SiO2 on 4H-SiC(0001) and (000-1) (model 3), mean line of the regular C atoms inside the 4H-SiC in a stack by PBEsol on HSE06 geometries (remark: one small model of the interface) -> 1σ site-to-site variation in initial-state ΔBE(C 1s) 0.09 eV